Q: What does hybrid DFT (HSE06) give for neutral antisite phosphorus on the indium sublattice in InGa<sub>3</sub>P<sub>2</sub>Sb<sub>2</sub> [P-4m2] (32-atom supercell, referenced to the pure elements) (remark: doubtful: it includes the strain energy of another functional's geometry)?
A: The defect formation energy is 3.00 eV.